DFT results

| crystal | space group | case | method | remark | result | measured |
|---|---|---|---|---|---|---|
| Nb2W2Mo | Fmm2 | (110) surface, 5.2 Å film | HSE06 hybrid DFT | - | workfunction 3.97 eV | - |
| Ti3IrPdIn3 | P-6 | Zr substituting for Ti, 1 in 9 | DFT (PBEsol) | - | substitutional energy -0.21 eV | - |
| Ca5Mg4Y | P4/mmm | (110) surface, 5.5 Å film | DFT (PBEsol) | - | surface energy γ 0.56 J/m2 | - |
| SrAs | P-6m2 | (11-20) surface, 9.6 Å thick film | optB88-vdW | doubtful | DOS within ~0.2 eV of EF 0.291 states/eV per atom | - |
| AcZn2PN4 | I-42m | neutral N vacancy (V_N), simulation box of 32 atoms | r2SCAN meta-GGA | - | calculated widest DOS gap near the Fermi level EF 1.275 eV; calculated gap between the highest occupied and lowest unoccupied levels 0.000 eV | - |
| Nb3Au | Pm-3n | - | r²SCAN+SOC | - | DOS within ~0.4 eV of EF 1.147 states/eV per atom | - |
| HgZn2STeSe | Cm | - | optPBE-vdW | doubtful: it includes the strain energy of another functional's geometry | mixing energy relative to HgZn2SSe2 and HgZn2STe2 in the P3m1 structure 3.945 meV/atom | - |
| CdHg2S2Se | Cmc21 | P substituting for S, 1 in 12 | HSE06 hybrid DFT | - | calculated widest DOS gap near the Fermi level EF 0.672 eV; calculated gap between the highest occupied and lowest unoccupied levels 0.000 eV | - |
| CrPd3Au | C2/c | (001) surface, 6.8 Å thick film | DFT (PBEsol) | not the ground state | calculated Eg 0.00 eV | - |
| Ba3Ru2O7 | I4/mmm | Cl replacing O (Cl_O) (site 2 of 3), 14.3% Cl doping | r2SCAN meta-GGA | - | DOS within ~0.4 eV of EF 0.341 states/eV per atom; DOS spin polarization near EF -51.95 %; cell spin magnetic moment 3.238 μB; largest local spin magnetic moment μ_spin 1.317 μB | - |
| AgCu4Al2 | - | (100)-oriented slab, film thickness ~8 Å, plane indexed on the ordered lattice, Ni replacing the outermost Ag atoms | HISS | - | calculated Eg 0.00 eV | - |
| LaAs2 (lanthanum diarsenide) | P2_1/c | (010) surface, 3.4 Å thick film | r2SCAN meta-GGA | doubtful | workfunction 3.56 eV | - |
| Y3Ge2Si2 | C2/m | - | PET-OMat-S (machine-learned potential) | - | softest optical mode frequency at q = 0 (negative if unstable) 96.44 1/cm | - |
| HfGaAl | P4/nmm | (100) surface, 7.7 Å thick film | r2SCAN meta-GGA | - | workfunction 4.23 eV | - |
| Ta4Mo3 | I4/mmm | neutral Mo vacancy (site 2 of 2), 35-atom cell, Mo-rich | PET-MAD-S 1.6 (machine-learned potential) | - | ΔEf 2.96 eV | - |
| Mo (molybdenum) | - | (001)-oriented slab, ≈8-Å-thick layer | DFT (PBEsol) | - | lattice constant a 4.995 Å; b 4.995 Å; mean nearest-neighbour distance 2.479 Å; thickness d from the bottommost to the topmost atom 7.122 Å | - |
| Fe5Co3Pt8 | Pm | neutral Pt vacancy (V_Pt) (site 6 of 8), simulation box of 32 atoms | HSE06 hybrid DFT | - | DOS within ~0.4 eV of EF 0.318 states/eV per atom; DOS spin polarization near EF -30.29 %; cell spin magnetic moment 52.03 μB; largest local spin magnetic moment μ_spin 3.563 μB | - |
| gamma-magnesium orthogermanate | - | - | evGW0@r²SCAN | - | calculated Eg 6.38 eV | Mg2GeO4 (spinel, Fd-3m): optical gap = 5.1 eV (film, spectroscopic ellipsometry) |
| Li3TaO4 (trilithium tantalate) | C2/m | (010) surface, 6.1 Å thick film | DFT (PBEsol) | - | VBM depth below vacuum 6.80 eV | - |
| Cu2Ge3O8 | C2/m | (100) surface, 4.8 Å thick film | r2SCAN meta-GGA | not the ground state | surface energy γ 0.66 J/m2 | - |
| Nb4W3Mo2 | P-3m1 | (10-10) surface, 3.9 Å film | r2SCAN meta-GGA | - | workfunction 4.09 eV | - |
| In2Al3PAs4 | P1 | Te replacing P (Te_P), 1 of 4 replaced | SevenNet-0 (machine-learned potential) | - | substitutional energy 0.35 eV | - |
| TaPd | P4/nmm | Au substituting for Pd, 1 in 16 | optPBE-vdW | doubtful: it includes the strain energy of another functional's geometry | substitutional energy 0.56 eV | - |
| cadmium silicon diphosphide chalcopyrite | - | Gd replacing Cd (Gd_Cd), 1 of 8 replaced | DFT (PBEsol) | - | substitutional energy -0.46 eV | - |